Calculated properties

Task: estimate the PBEsol result for CdAgBi [P63mc] (on the lattice of SrAgBi).
Answer: density of states N(E) averaged over approximately E_F ± 0.2 eV 0.310 states/eV per atom

Task: estimate the PET-MAD-S 1.6 (machine-learned potential) result for Zr3TaC [Pm-3m].
Answer: mean atomic volume 18.9 Å^3/atom

Q: What does r2SCAN give for ZnCaFr₂I₆ [P3̄m1]?
A: The frequency of the lowest Γ-point optical mode (negative values denote imaginary frequencies) is 21.27 cm⁻¹, the average high-frequency dielectric constant is 3.592, the long-wavelength index of refraction (isotropic average) is 1.895 and the birefringence (n_e − n_o) is 0.023.

Task: estimate the RPA@r²SCAN result for NbLaCa₂O₆ [C2/m].
Answer: formation enthalpy -3.19 eV/atom